Simulation summary

| Crystal | Symmetry | Functional | Energy offset between the first and second valence bands [eV] |
|---|---|---|---|
| monoclinic SrLaAuS3 | P2_1/m | r2SCAN+rVV10 | 0.66 |
| monoclinic AgCdAlTe3 | Cm | r2SCAN+rVV10 | 0.40 |